DFT results

AsO2SbSc2Zn2 [No. 99]; DFT-r2SCAN; heat of formation -1.8 eV atom⁻¹
GeSSe [No. 14]; HSE06+D3(BJ); heat of formation -0.4 eV atom⁻¹
LiSe2Zr [No. 164], -0.75% [0001] uniaxial strain; HSEsol; lowest optical phonon frequency at Γ (imaginary shown as negative) 151.0 cm^-1
CsSnP [R3m]; DFT-HSE06 (remark: doubtful); effective mass of electrons 0.15 m_0
Cd2Zn3SSe4 [R3m]; r2SCAN+rVV10; V/N 24 Å³/atom
MgSnO3 [P21/m]; DFT-r2SCAN; calculated bandgap 3.1 eV; vs measured: MgSnO3 (phase not stated): optical gap 3.38 eV (film, direct allowed, spray-deposited from 1:1 Mg:Sn solution, annealed at 500 C, Tauc plot)
orthorhombic PtSi [No. 62], applied [010]–[100] shear of +6.75%; DFT-r2SCAN; mean distance to the closest neighbouring atom 2.413 Å; minimum first-shell coordination distance d_min of Si 2.413 Å; longest Si bond length in the first coordination shell 2.888 Å
CdIn2S4 [I-42m], on the lattice of CdIn2Se4; DD-RSH-CAM; calculated bandgap 2.7 eV; vs measured: unstrained CdIn2S4 (Fd-3m): band gap 2.28 eV (300 K, indirect, absorption)
AsNa2PS4 [No. 1], +2% strain along [001], no Poisson relaxation; DFT-r2SCAN; calculated lowest direct bandgap 1.831 eV
BaKO6Ru2 [No. 47], using the KBaTi2O6 cell parameters; DFT-PBEsol; density of states within about 0.2 eV of the Fermi energy 0.709 states/eV per atom; spin polarisation near the Fermi level 26.47 %; maximum spin magnetic moment on a single atom 0.702 μB
AgAl [No. 6]; DFT-PBEsol; room-temperature resistivity 12 uOhm cm
In5GaP4Sb2 [C222], +0.5% uniaxial strain along [010]; MACE-MPA-0 (machine-learned potential); V/N 29 Å³/atom
rocksalt NTi, under biaxial strain of +2% in the (111) plane, other dimensions fixed; DFT (LDA); density of states within about 0.2 eV of the Fermi energy 0.415 states/eV per atom; mean Fermi speed 7.060 10⁵ m/s; strain energy per atom 16.38 meV atom⁻¹; average in-plane normal stress (+ tensile, − compressive) 13.91 GPa
BaMg2S2Se [No. 71]; DFT-PBEsol; bulk modulus B 54 GPa
PdS3Si [No. 12]; r2SCAN+rVV10; effective mass of electrons 0.55 m_0
B4Co3CuPr2 [No. 21]; r2SCAN+SOC; net magnetization 0.4 μB per atom